First-principles data

Au3GaBi2 (space group Imm2) by r2SCAN meta-GGA → states at Fermi level with spin-orbit coupling 0.38 per eV per atom
VTeSe4 (space group #12) by r²SCAN+rVV10 → states at Fermi level with spin-orbit coupling 0.19 per eV per atom